DFT results

tetragonal Al2WZr2 (space group P4/mbm, No. 127) by r2SCAN+SOC -> V/N 18.5 Å³ per atom